We ran HSE06, on the structure from r2SCAN+rVV10 on TlYS₂ (space group R3̄m, rhombohedral) and found that its optical dielectric constant ε_∞ calculated with HSE06 is 6.35.

We ran r2SCAN+U on Cs2AgMnF6 (space group I4/mmm) and found that its largest atom-resolved magnetic moment is 3.34 Bohr magnetons, its J_s is 0.27 T and its energy gain of the FM state over the most stable alternative spin configuration is 5 meV per magnetic atom.